HSE06 predicts that Ag-site Cu in AgAl3As2Te2 (P-4m2) (substituted fraction x = 1/4) has a calculated largest gap near EF of 1.592 eV and a calculated HOMO-LUMO energy gap ΔEHL of 1.592 eV.
PBEsol+DMFT predicts that Si-site Cr in beta-K2SO4-type Ba2SiO4 (substituted fraction x = 1/4) has a maximum dynamically screened moment of a d shell in the paramagnetic state of 1.840 μB and an instantaneous d-shell moment (maximum over sites) of 2.215 μB.
HSE06 predicts that the (100) surface of Hg3Zn2Te5 (Imm2) (6.7 Å film) has an average nearest-neighbour interatomic distance of 2.683 Å, an extent of the slab's atomic coordinates along the surface normal of 4.985 Å and a minimum interatomic distance of 2.602 Å.
PBEsol gives PbMn2O6 (P-31m) (remark: not the ground state) a near-Fermi-level density of states (DOS, window half-width ≈ 0.2 eV) of 0.410 states/eV per atom, a spin polarization near the Fermi level of 60.63 %, a GH of 69.69 GPa, a polycrystalline Young's modulus (Hill) of 170.4 GPa, a second-order elastic constant C11 of 283.8 GPa and a second-order elastic constant C12 of 101.1 GPa.
HSE12s predicts that a neutral Ag vacancy in AgZn7Ga4 (P-3m1) (48-atom cell) has a near-Fermi-level density of states (DOS, window half-width ≈ 0.4 eV) of 0.282 states/eV per atom.
r²SCAN predicts that In-site Tl (site 1 of 2) in ThIn2PbTe4 (P2/m) (substituted fraction x = 1/8) has a substitution energy of -0.44 eV.
HSE12s gives the (010) surface of MgZn3O4 (Cmcm) (7.8 Å film) an EA of 4.43 eV.
PBEsol gives a neutral W interstitial in NbWIrO9 (P3) (36-atom cell, from the pure elements) a defect formation enthalpy ΔHf of -6.47 eV.